Computed values

crystal & space group & theory & result \\
\hline
RhPt4 & I4/m & r2SCAN & D_calc 19.48 g/cm³; energy relative to competing phases 0 meV/atom; cohesion energy 5.65 eV per atom; total density of states (TDOS) at EF 1.26 per eV per atom \\
RuAcO3 & Pnma, no. 62 & r2SCAN+U & D_calc 9.41 g/cm³; energy relative to competing phases 7 meV/atom \\
NbHfO4 & P21212, no. 18 & r2SCAN & D_calc 7.66 g/cm³; energy relative to competing phases 79 meV/atom; cohesion energy 7.25 eV per atom; total density of states (TDOS) at EF 0.03 per eV per atom \\
SnBe7Cu16GeSi7Te32 & P-42m, no. 111 & HSEsol & D_calc 5.70 g/cm³; energy relative to competing phases 47 meV/atom \\
KAlO4Te & Cmc21, no. 36 & r2SCAN & D_calc 3.77 g/cm³; energy relative to competing phases 16 meV/atom; cohesion energy 4.70 eV per atom \\
Ni2SiP & Pnma, no. 62 & r2SCAN & D_calc 5.94 g/cm³; energy relative to competing phases 56 meV/atom; cohesion energy 4.75 eV per atom; total density of states (TDOS) at EF 0.37 per eV per atom \\
Ir3Ca2Ge5 & Ibam, no. 72 & r2SCAN & D_calc 9.36 g/cm³; energy relative to competing phases 3 meV/atom; cohesion energy 5.13 eV per atom; total density of states (TDOS) at EF 0.34 per eV per atom \\
KIn4 & I4/mmm & r2SCAN & D_calc 5.52 g/cm³; energy relative to competing phases -39 meV/atom; cohesion energy 2.34 eV per atom; total density of states (TDOS) at EF 0.25 per eV per atom \\